When BHN(C(CH3)(NCH3))(CH3) adsorbed on Ru(0001) is calculated with rev-vdW-DF2, the shortest bond from adsorbate B to surface Ru is 2.11 Å, the shortest bond from adsorbate H to surface Ru is 1.83 Å, the shortest bond from adsorbate N to surface Ru is 2.09 Å, the shortest bond from adsorbate C to surface Ru is 2.14 Å, the B-H bond length within the adsorbate is 1.32 Å and the B-N bond length within the adsorbate is 1.47 Å.